tetragonal YScV₂O₈ (I4̄m2) by r2SCAN -> electron density-of-states effective mass 1.2 mₑ, effective density of states in the conduction band at 300 K 3.2e+19 per cm³, splitting between the lowest and second-lowest conduction bands 0.66 eV, valence-band hole effective mass 4.0 mₑ, hole DOS mass m_dh 5.5 mₑ, effective density of states in the valence band at 300 K 3.2e+20 per cm³
tetragonal Sr₂AlO₃F (P4/nmm) by r2SCAN -> electron density-of-states effective mass 0.57 mₑ, effective density of states in the conduction band at 300 K 1.1e+19 per cm³, splitting between the lowest and second-lowest conduction bands 0.16 eV, valence-band hole effective mass 1.3 mₑ, hole DOS mass m_dh 3.1 mₑ, effective density of states in the valence band at 300 K 1.4e+20 per cm³
Sr2ThS4 (Pbam) by r2SCAN+rVV10 -> electron density-of-states effective mass 0.85 mₑ, effective density of states in the conduction band at 300 K 2e+19 per cm³, splitting between the lowest and second-lowest conduction bands 0.17 eV, valence-band hole effective mass 2.1 mₑ, hole DOS mass m_dh 2.8 mₑ, effective density of states in the valence band at 300 K 1.2e+20 per cm³
monoclinic SrAg₂Br₄ (C2/m) by r2SCAN+rVV10 -> electron density-of-states effective mass 0.36 mₑ, effective density of states in the conduction band at 300 K 5.5e+18 per cm³, splitting between the lowest and second-lowest conduction bands 2.03 eV, valence-band hole effective mass 3.1 mₑ, hole DOS mass m_dh 8.5 mₑ, effective density of states in the valence band at 300 K 6.2e+20 per cm³
cubic K₂Pb₂S₃ (I2₁3) by r2SCAN+rVV10 -> electron density-of-states effective mass 1.3 mₑ, effective density of states in the conduction band at 300 K 3.6e+19 per cm³, splitting between the lowest and second-lowest conduction bands 0.27 eV, valence-band hole effective mass 6.2 mₑ, hole DOS mass m_dh 12 mₑ, effective density of states in the valence band at 300 K 1.1e+21 per cm³
tetragonal GdTbCu₂O₂Te₂ (P4mm) by r2SCAN -> electron density-of-states effective mass 5.6 mₑ, effective density of states in the conduction band at 300 K 3.4e+20 per cm³, energy offset of the next same-spin conduction band 0.00 eV, valence-band hole effective mass 0.53 mₑ, hole DOS mass m_dh 2.7 mₑ, effective density of states in the valence band at 300 K 1.1e+20 per cm³
monoclinic TlTiF₄ (C2/c) by r2SCAN+U -> electron density-of-states effective mass 9.9 mₑ, effective density of states in the conduction band at 300 K 7.8e+20 per cm³, energy offset of the next same-spin conduction band 0.00 eV, valence-band hole effective mass 25 mₑ, hole DOS mass m_dh 18 mₑ, effective density of states in the valence band at 300 K 1.9e+21 per cm³
rhombohedral TlSc(BO₃)₂ (R3̄) by r2SCAN -> electron density-of-states effective mass 1.0 mₑ, effective density of states in the conduction band at 300 K 2.6e+19 per cm³, splitting between the lowest and second-lowest conduction bands 2.47 eV, valence-band hole effective mass 1.5 mₑ, hole DOS mass m_dh 3.6 mₑ, effective density of states in the valence band at 300 K 1.7e+20 per cm³
monoclinic Na₂TmSbTe₄ (P2/m) by r2SCAN+rVV10 -> electron density-of-states effective mass 0.27 mₑ, effective density of states in the conduction band at 300 K 3.5e+18 per cm³, splitting between the lowest and second-lowest conduction bands 0.79 eV, valence-band hole effective mass 0.35 mₑ, hole DOS mass m_dh 0.47 mₑ, effective density of states in the valence band at 300 K 8.1e+18 per cm³
tetragonal Li₂AmSiO₄ (I4̄2m) by r2SCAN -> electron density-of-states effective mass 0.32 mₑ, effective density of states in the conduction band at 300 K 4.6e+18 per cm³, energy offset of the next same-spin conduction band 0.55 eV, energy offset to the CBM of the other spin channel 0.15 eV, valence-band hole effective mass 26 mₑ, hole DOS mass m_dh 26 mₑ
triclinic Y₇C₂NI₁₂ (P1̄) by r2SCAN+rVV10 -> electron density-of-states effective mass 2.1 mₑ, effective density of states in the conduction band at 300 K 7.7e+19 per cm³, splitting between the lowest and second-lowest conduction bands 0.12 eV, valence-band hole effective mass 9.0 mₑ, hole DOS mass m_dh 5.9 mₑ, effective density of states in the valence band at 300 K 3.6e+20 per cm³
orthorhombic LiTlSm₂S₄ (Cmcm) by r2SCAN+rVV10 -> electron density-of-states effective mass 0.95 mₑ, effective density of states in the conduction band at 300 K 2.3e+19 per cm³, splitting between the lowest and second-lowest conduction bands 0.00 eV, valence-band hole effective mass 0.92 mₑ, hole DOS mass m_dh 1.1 mₑ, effective density of states in the valence band at 300 K 2.7e+19 per cm³
cubic Ba₃GeO₅ (P4̄3m) by r2SCAN -> electron density-of-states effective mass 0.42 mₑ, effective density of states in the conduction band at 300 K 6.8e+18 per cm³, splitting between the lowest and second-lowest conduction bands 1.13 eV, valence-band hole effective mass 1.3 mₑ, hole DOS mass m_dh 9.0 mₑ, effective density of states in the valence band at 300 K 6.8e+20 per cm³
orthorhombic NaCuSc₂Se₄ (Cmcm) by r2SCAN -> electron density-of-states effective mass 2.3 mₑ, effective density of states in the conduction band at 300 K 8.6e+19 per cm³, splitting between the lowest and second-lowest conduction bands 0.00 eV, valence-band hole effective mass 0.62 mₑ, hole DOS mass m_dh 0.89 mₑ, effective density of states in the valence band at 300 K 2.1e+19 per cm³
rhombohedral Y₇PdBr₁₂ (R3̄) by r2SCAN+rVV10 -> electron density-of-states effective mass 3.4 mₑ, effective density of states in the conduction band at 300 K 1.6e+20 per cm³, energy offset of the next same-spin conduction band 0.03 eV, valence-band hole effective mass 4.0 mₑ, hole DOS mass m_dh 4.1 mₑ, effective density of states in the valence band at 300 K 2.1e+20 per cm³
K2InAsCl6 (R3) by r2SCAN+rVV10 -> electron density-of-states effective mass 1.4 mₑ, effective density of states in the conduction band at 300 K 4.1e+19 per cm³, splitting between the lowest and second-lowest conduction bands 0.00 eV, valence-band hole effective mass 0.20 mₑ, hole DOS mass m_dh 0.19 mₑ, effective density of states in the valence band at 300 K 2e+18 per cm³